At the DFT-HSE06 level, the (411) twin boundary in rutile SnO2 (remark: not checked against measurements; a lower structure may exist) shows a grain boundary formation energy of 1.791 J m⁻².

According to RPBE, Zr (hcp) bicrystal with a (30-32) symmetric tilt boundary, rotation axis [1-210] (remark: the same calculation in r2SCAN missed its lab check; a lower structure may exist; may depend on the cell's size) has a grain boundary formation energy of 0.502 J m⁻².